| crystal | symmetry | functional | remark | ΔEf [eV/atom] |
|---|---|---|---|---|
| orthorhombic Nb2MgCaB8 | Immm, #71 | HSE06 | - | -0.5 |
| trigonal Ge2Bi2S5 | P-3m1, #164 | revTPSS | doubtful: it includes the strain energy of another functional's geometry | -0.3 |
| cubic Ga2RuLi | Fm-3m, #225 | PET-OMat-S (machine-learned potential) | - | -0.3 |
| Al3B2NAs4 | R3m | GGA-PBEsol | - | -0.2 |